Simulation summary

## Bi<sub>2</sub>HoO<sub>4</sub>Cl in P4/mmm, #123
r2SCAN results
remark: 4f levels left out
energy above hull: 0.0 meV/atom
density: 8.53 g/cm³
formation energy with spin-orbit coupling: -2.166 eV/atom

## Am<sub>2</sub>CuKS<sub>4</sub> in Cmcm, #63
r2SCAN results
energy of formation: -1.67 eV/atom

## ordered Ba<sub>0.5</sub>Sr<sub>0.5</sub>Ga<sub>2</sub> in Immm, #71
r2SCAN results
elastic constant (C11): 101 GPa
elastic constant (C12): 27.0 GPa
elastic constant (C13): 17.4 GPa
elastic constant (C22): 105 GPa
elastic constant (C23): 16.0 GPa
elastic constant (C33): 78.8 GPa

## Ag<sub>6</sub>MgCa<sub>5</sub> in Immm, #71
r2SCAN results
reflectance (450 nm): 65 %
reflectance (550 nm): 72 %
reflectance (633 nm): 77 %
reflectance (650 nm): 78 %

## Nb<sub>2</sub>AuSe<sub>4</sub> in P3m1, #156
r²SCAN+rVV10 results
reflectance (450 nm): 44 %
reflectance (550 nm): 40 %
reflectance (633 nm): 37 %
reflectance (650 nm): 36 %

## W<sub>5</sub>Ta<sub>3</sub> in P4/mmm, #123
r2SCAN results
bulk modulus: 273 GPa

## CmIO<sub>5</sub> in C2/c, #15
r2SCAN results
mean Bader charge (Cm): 2.27 e
mean Bader charge (I): 3.66 e
mean Bader charge (O): -1.19 e

## C14H14F2N2NiO10S2 in P-1
r²SCAN+rVV10 results
mean electron mass: 4.00 m_e

## CsRb2KCl4 in P2/m
r²SCAN+rVV10 results
volume: 35.6 Å³/atom

## C<sub>12</sub>H<sub>17</sub>ClN<sub>3</sub>O<sub>6</sub> in Fdd2, #43
r²SCAN+rVV10 results
nearest neighbours (H–N): 1.02 Å
nearest neighbours (C–H): 1.08 Å
nearest neighbours (O–N): 1.26 Å
nearest neighbours (C–N): 1.34 Å
nearest neighbours (C–C): 1.37 Å
nearest neighbours (O–Cl): 1.44 Å

## Al<sub>8</sub>Cu<sub>4</sub>Ba in I4/mmm, #139
r2SCAN results
elastic constant (C11): 181 GPa
elastic constant (C12): 48.7 GPa
elastic constant (C13): 48.5 GPa
elastic constant (C33): 192 GPa
elastic constant (C44): 65.3 GPa
elastic constant (C66): 58.6 GPa

## Co8Sn in I4/mmm
r2SCAN results
nearest neighbours (Co–Co): 2.38 Å
nearest neighbours (Co–Sn): 2.65 Å

## RuKRb<sub>2</sub>F<sub>6</sub> in C2/m, #12
r2SCAN results
volume: 17.8 Å³/atom

## Pt<sub>5</sub>HfP in P4/mmm, #123
r2SCAN results
permittivity at 633 nm (ε1): 11
permittivity at 633 nm (ε2): 26

## SnTlNaBr<sub>6</sub> in P-31c, #163
r²SCAN+rVV10 results
electrons per atom (filled shells, Tl 6s): 2.0
band centre from the valence band top (filled shells, Tl 6s): -3.31 eV
electrons per atom (filled shells, Tl 6p): 0.8
electrons per atom (filled shells, Sn 5s): 1.2
band centre from the valence band top (filled shells, Sn 5s): -7.71 eV
electrons per atom (filled shells, Sn 5p): 1.9

## Hf2ZrIn in I4/mmm
r2SCAN results
mean interband ε2 from 800 to 2500 nm: 40

## Tl<sub>2</sub>Cd<sub>3</sub>Sb<sub>3</sub> in C2/m, #12
r²SCAN shifted to the HSE06 gap + SOC results
theoretical onset above band gap: 0.25 eV
onset of direct absorption at 10 per μm: 0.88 eV
direct absorption at 589 nm: 65 per μm
efficiency of an ideal solar cell 0.5 μm thick by direct absorption: 1.9 %

## Pb<sub>2</sub>CdO<sub>2</sub>At<sub>2</sub> in C2/m, #12
r²SCAN shifted to the HSE06 gap + SOC results
refractive index at 589 nm (nearly perpendicular to the ab plane): 2.83
refractive index at 589 nm (along b): 3.14
refractive index at 589 nm (at 4° from a): 3.50

## RhMnLi<sub>2</sub>O<sub>6</sub> in C2, #5
r2SCAN results
nearest neighbours (Mn–O): 1.86 Å
nearest neighbours (Rh–O): 1.92 Å
nearest neighbours (Li–O): 2.04 Å

## ScSb<sub>3</sub>Te<sub>6</sub> in R-3m, #166
GW (G0W0 from r²SCAN) results
theoretical least direct gap: 1.25 eV
quasiparticle weight at valence top: 0.75
quasiparticle weight at conduction bottom: 0.73
theoretical band gap with spin-orbit coupling: 1.07 eV
theoretical least direct gap with spin-orbit coupling: 1.14 eV

## Ni<sub>3</sub>Zr<sub>2</sub> in Cmce, #64
r2SCAN results
reflectance (450 nm): 58 %
reflectance (550 nm): 63 %
reflectance (633 nm): 65 %
reflectance (650 nm): 65 %

## PtPd<sub>3</sub>B in Immm, #71
r2SCAN results
theoretical band gap: 0.00 eV

## IrZr<sub>3</sub>S in Cmcm, #63, 193Ir Mössbauer resonance
r2SCAN results
isomer shift against Ir metal (Ir): 2.49 mm/s

## Sr2AgGaN in P21/m
r2SCAN results
interband ε2 (3 eV): 6.2
interband ε2 (5 eV): 4.3

## thorium in Fm-3m, #225
r2SCAN results
permittivity at 633 nm (ε1): -19
permittivity at 633 nm (ε2): 35

## C10H12Nd2O14 in P-1
r²SCAN+rVV10 results
bulk modulus: 34 GPa

## Cu<sub>2</sub>PdNi in P4/mmm, #123
r2SCAN results
energy of formation: 0.01 eV/atom

## CsRb2BiBr6 in P21/c
r²SCAN+rVV10 results
mean Bader basin volume (Cs): 39.6 Å³
mean Bader basin volume (Rb): 29.6 Å³
mean Bader basin volume (Bi): 21.9 Å³
mean Bader basin volume (Br): 44.1 Å³

## SnPbCa<sub>2</sub>Te<sub>4</sub> in P4/mmm, #123
r²SCAN+rVV10 results
electron mass (in the ab plane): 0.13 m_e
electron mass (along c): 0.60 m_e

## AuCo<sub>2</sub>Ta<sub>2</sub> in P4/mbm, #127
r2SCAN results
energy of formation: -0.14 eV/atom

## AuPtY<sub>4</sub>Se<sub>2</sub> in P2/m, #10
r²SCAN+rVV10 results
colour CIELAB (L*): 62
colour CIELAB (a*): 1
colour CIELAB (b*): 9
colour CIELAB (C*): 9

## ScRh6Ir in P4/mmm, 193Ir Mössbauer spectrum
r2SCAN results
isomer shift against Ir metal (Ir): 0.74 mm/s